First-principles data

crystal; system; functional; remark; thermodynamic threshold energy at 0 K [eV]
electron-impact ionization of V(tBu)Cl3 in the gas phase with cleavage to tBu⁺ + neutral VCl3, leaving 2 free electrons; -; ωB97M-V//ωB97X-D3(BJ); not checked against measurements; 8.18
gas-phase ion-pair formation e⁻ + AsMe2(NEtMe) → AsMe2⁻ + NEtMe⁺ (rearranged) + e⁻; -; r2SCAN-D4//ωB97X-D3(BJ); not checked against measurements; 6.92
gas-phase dissociative ionization e⁻ + Ta(NtBu)(NH2) → Ta(NtBu) + NH2⁺ + 2 e⁻; -; CCSD(T)//ωB97X-D3(BJ); "not checked against measurements; spin-contaminated"; 15.22
gas-phase dissociative ionization e⁻ + CoCp(C4H6) → Co(C4H6) + Cp⁺ + 2 e⁻; ligand: butadiene; PBE0-D3(BJ)//ωB97X-D3(BJ); "not checked against measurements; the double hybrid and the other functionals disagree; a ground state's spin is unsure"; 11.91
gas-phase ion-pair dissociation e⁻ + TaFCl4 → TaFCl3⁺ + Cl⁻ + e⁻; -; CCSD(T)//ωB97X-D3(BJ); not checked against measurements; 7.52
the gas-phase ion-pair formation e⁻ + Pt(OH)(hfac) → Pt(hfac)⁺ + OH⁻ + e⁻; hfac: hexafluoroacetylacetonato; PBE0-D3(BJ)//ωB97X-D3(BJ); not checked against measurements; 9.93
the gas-phase dissociative ionization e⁻ + AsCl2(NHtBu) → AsCl2⁺ + NHtBu + 2 e⁻; -; CCSD(T)//ωB97X-D3(BJ); not checked against measurements; 11.49
gas-phase ion-pair formation e⁻ + Sc(NH2)(OiPr)2 → Sc(OiPr)2⁺ + NH2⁻ + e⁻; -; PBE0-D3(BJ)//ωB97X-D3(BJ); not checked against measurements; 9.07
gas-phase dissociative ionization e⁻ + VHEt3 → VEt3⁺ (rearranged) + H + 2 e⁻; -; PBE0-D3(BJ)//ωB97X-D3(BJ); not checked against measurements; 8.28
gas-phase ion-pair formation e⁻ + SeMe(NEt2) → Se(NEt2)⁺ + CH3⁻ + e⁻; -; PBE0-D3(BJ)//ωB97X-D3(BJ); not checked against measurements; 9.74
gas-phase dissociative electron attachment e⁻ + Te(OH)(OtBu) → Te(OH)⁻ + OtBu; -; r2SCAN-D4//ωB97X-D3(BJ); not checked against measurements; 0.58
gas-phase dissociative electron attachment e⁻ + SnH3(hmds) → SnH2(hmds) + H⁻; hmds: bis(trimethylsilyl)amido; ωB97M-V//ωB97X-D3(BJ); not checked against measurements; 2.36
gas-phase dissociative ionization e⁻ + TeCl(NEt2) → TeCl + NEt2⁺ (rearranged) + 2 e⁻; -; r2SCAN-D4//ωB97X-D3(BJ); not checked against measurements; 7.03
the gas-phase dissociative ionization e⁻ + TeMe(NiPr2) → TeMe + NiPr2⁺ (rearranged) + 2 e⁻; -; ωB97M-V//ωB97X-D3(BJ); not checked against measurements; 6.25
gas-phase dissociative ionization e⁻ + Pt(CO)3(PMe3) → Pt(CO)2(PMe3) + CO⁺ + 2 e⁻; -; r2SCAN-D4//ωB97X-D3(BJ); not checked against measurements; 14.84
gas-phase ion-pair dissociation e⁻ + SbH2(NiPr2) → SbH(NiPr2)⁺ + H⁻ + e⁻; -; r2SCAN-D4//ωB97X-D3(BJ); not checked against measurements; 8.27
gas-phase dissociative electron attachment e⁻ + Co(EtCp)(OH) → Co(OH) + EtCp⁻; -; B2GP-PLYP-D3(BJ)//ωB97X-D3(BJ); not checked against measurements; 1.93
gas-phase dissociative ionization e⁻ + V(NMe2) → V + NMe2⁺ (rearranged) + 2 e⁻; -; B2GP-PLYP-D3(BJ)//ωB97X-D3(BJ); "not checked against measurements; a ground state's spin is unsure"; 8.54
gas-phase ion-pair formation e⁻ + MoCl5·C5H5N → [MoCl4·C5H5N]⁺ + Cl⁻ + e⁻; py: pyridine; r2SCAN-D4//ωB97X-D3(BJ); not checked against measurements; 6.31
gas-phase dissociative ionization e⁻ + ScEt2(NH2) → ScEt2 + NH2⁺ + 2 e⁻; -; ωB97M-V//ωB97X-D3(BJ); not checked against measurements; 15.57
gas-phase dissociative electron attachment e⁻ + SbMe2(OSiMe3) → SbMe2⁻ + OSiMe3; -; ωB97M-V//ωB97X-D3(BJ); not checked against measurements; 2.85
gas-phase dissociative electron attachment e⁻ + Si(allyl)Cl3 → Si(allyl)Cl2⁻ + Cl; -; ωB97M-V//ωB97X-D3(BJ); not checked against measurements; 2.39
gas-phase dissociative ionization e⁻ + Ni(NMe2)2 → Ni(NMe2)⁺ + NMe2 + 2 e⁻; -; CCSD(T)//ωB97X-D3(BJ); "not checked against measurements; a ground state's spin is unsure"; 9.85
the gas-phase dissociative ionization e⁻ + Nb(iPr)F4 → NbF4⁺ + iPr + 2 e⁻; -; ωB97M-V//ωB97X-D3(BJ); not checked against measurements; 10.31
gas-phase ion-pair formation e⁻ + SeCl(NEt2) → Se(NEt2)⁺ + Cl⁻ + e⁻; -; r2SCAN-D4//ωB97X-D3(BJ); not checked against measurements; 6.48
gas-phase ion-pair formation e⁻ + La(NH2)(OEt)2 → La(OEt)2⁺ + NH2⁻ + e⁻; -; B2GP-PLYP-D3(BJ)//ωB97X-D3(BJ); not checked against measurements; 7.90
the gas-phase dissociative ionization e⁻ + MgCp(NHtBu) → MgCp + NHtBu⁺ (rearranged) + 2 e⁻; -; ωB97M-V//ωB97X-D3(BJ); not checked against measurements; 8.31
gas-phase dissociative ionization e⁻ + Ti(NMe2)3(O2CH) → Ti(NMe2)2(O2CH)⁺ + NMe2 + 2 e⁻; -; ωB97M-V//ωB97X-D3(BJ); not checked against measurements; 8.88
the gas-phase dissociative ionization e⁻ + Ru(vtms)(CO)3 → Ru(CO)3 + SiMe3(vinyl)⁺ + 2 e⁻; vtms: vinyltrimethylsilane; PBE0-D3(BJ)//ωB97X-D3(BJ); not checked against measurements; 10.65
gas-phase dissociative ionization e⁻ + Ru(allyl)Cl(CO) → Ru(allyl)(CO) + Cl⁺ + 2 e⁻; -; CCSD(T)//ωB97X-D3(BJ); "not checked against measurements; some of this molecule's thresholds have a large triples correction"; 17.02
gas-phase dissociative ionization e⁻ + Zr(NHtBu)(OMe)3 → Zr(OMe)3⁺ + NHtBu + 2 e⁻; -; B2GP-PLYP-D3(BJ)//ωB97X-D3(BJ); not checked against measurements; 9.89
the gas-phase ion-pair formation e⁻ + Y(NH2)(OiPr)2 → Y(NH2)(OiPr)⁺ + OiPr⁻ + e⁻; -; B2GP-PLYP-D3(BJ)//ωB97X-D3(BJ); not checked against measurements; 8.56